formula & symmetry & system & functional & result \\
\hline
MgIr3 & P6_3/mmc, no. 194 & - & r2SCAN, with independent particles & Im(ñ) of the film at 193 nm 2.02; refractive index n of the film at 193 nm 1.35; film thickness required to reach an optical density of 3 at 193 nm 55 nm \\
Ag4ZnIn & C2/m, no. 12 & - & Meep, on r2SCAN & image contrast of the mask's dense lines 95.6 %; mask ΔBF between two pitches 14.4 nm \\
Mg3Nb2O8 & C2/m, no. 12 & - & Boltzmann equation in r2SCAN & fraction of the phonon thermal conductivity carried by interband tunneling at 300 K (r2SCAN BTE) 4.16 %; κph anisotropy ratio (max/min, 300 K, r2SCAN-BTE) 1.21; κ_lat along the lowest-conductivity axis (T = 300 K, r²SCAN) 9.60 W m⁻¹ K⁻¹; ⟨Γ/ω⟩ (phonon BTE, r2SCAN, 300 K) 1.53 %; orientation-averaged phonon thermal conductivity at 300 K from r²SCAN Boltzmann transport calculations 10.67 W m⁻¹ K⁻¹ \\
ScRhGe & Pnma, no. 62 & (210) surface plane & DFT (r2SCAN) & surface energy 1.7 J/m2 \\
Ba3BiBO3 & P6_3/mmc, no. 194 & temperature: 900, bands: hse06, carriers: holes, doping: 19 & AMSET without the carriers' screening of phonons (r2SCAN's bands fitted to HSE06's, without spin-orbit coupling) & μh (AMSET, 900 K) 1 cm² V⁻¹ s⁻¹; μh (AMSET, 900 K, second-best axis) 0.0 cm² V⁻¹ s⁻¹; POP share of the total hole scattering rate at 900 K (pure crystal) 96 %; Fröhlich scattering rate for holes in the pristine material at 900 K 891.3 per ps; AMSET-calculated mobility at 900 K for a hole concentration of 10¹⁹ cm⁻³ 1 cm² V⁻¹ s⁻¹; electrical conductivity σ computed with AMSET for 10¹⁹ cm⁻³ hole doping at 900 K 2 S/cm \\
InNbO4 & P2/c, no. 13 & - & DFT (r2SCAN) & κL along a at 300 K (BTE, r2SCAN) 10.19 W m⁻¹ K⁻¹; lattice thermal conductivity along the b axis at 300 K (BTE, r2SCAN) 6.86 W m⁻¹ K⁻¹; κL,c(300 K) from DFT (r2SCAN) + phonon BTE 12.27 W m⁻¹ K⁻¹; cutoff MFP giving half of the total lattice thermal conductivity at 300 K by the BTE with the r2SCAN meta-GGA 38.0 nm; mean κ_lat at 300 K with no phonon–isotope scattering (r2SCAN phonon BTE) 9.78 W m⁻¹ K⁻¹; four-phonon scattering rate of heat-carrying phonons normalized to their total rate at 300 K (Boltzmann equation, r2SCAN functional) 4.0 % \\
Cd2SiO4 & R-3, no. 148 & - & DFT (r2SCAN) & calculated Kane energy EP of the lowest direct interband transition 0.00 eV \\
zinc-blende BePo & - & - & DFT (r2SCAN) & max. principal κL (300 K, BTE, r2SCAN) 49.22 W m⁻¹ K⁻¹ \\
TiV2O6 & Pbcn & - & r2SCAN+U & crystallographic density Dx 4.56 g/cm³ \\
NaGaTeO5 & C2/c, no. 15 & - & HSE06, on the structure from r2SCANh, of the electrons alone, at long wavelengths & HSE06 refractive index 1.780; HSE06 birefringence 0.050 \\
Gd2S3-type Sc2O3 & - & - & harmonic phonons in HSE06 (as a correction to r2SCAN's) & average phonon frequency (HSE06) 369 cm^-1; HSE06 zero-point energy 68.6 meV atom⁻¹; HSE06 frequency of the lowest cell-doubling zone-boundary mode (imaginary modes shown as negative) 51 cm^-1; maximum phonon frequency (HSE06) 730 cm^-1; HSE06 rms displacement of O along one axis at 0 K 0.0547 Å; O mean force constant ⟨F⟩ from HSE06 194 N/m \\
AgMgGaSe3 & I-42d, no. 122 & - & r2SCAN+rVV10 & modulus of rigidity 17 GPa; elastic modulus (E) 47 GPa \\
Nd2PdGe3 & Pmm2, no. 25 & - & Meep, on r2SCAN & wire-grid polarizer extinction ratio at 248 nm 27.7 dB; wire grid polarizer transmission (248 nm) 46 % \\
Zr4RuPd & P4/mmm, no. 123 & - & r2SCAN, from the Fermi surface & average plasma frequency 4.04 eV \\
Cr2Nb2O11 & R-3m & - & r2SCAN+U & E_f -2.2 eV/atom \\
CaPo & Fm-3m & temperature: 300, bands: hse06, carriers: holes, doping: 19 & AMSET without the carriers' screening of phonons (r2SCAN's bands fitted to HSE06's, with spin-orbit coupling) & μh (AMSET, 300 K) 71 cm² V⁻¹ s⁻¹; μh (AMSET, 300 K, second-best axis) 71 cm² V⁻¹ s⁻¹; POP share of the total hole scattering rate at 300 K (pure crystal) 97 %; Fröhlich scattering rate for holes in the pristine material at 300 K 68.2 per ps; AMSET-calculated mobility at 300 K for a hole concentration of 10¹⁹ cm⁻³ 54 cm² V⁻¹ s⁻¹; electrical conductivity σ computed with AMSET for 10¹⁹ cm⁻³ hole doping at 300 K 86 S/cm \\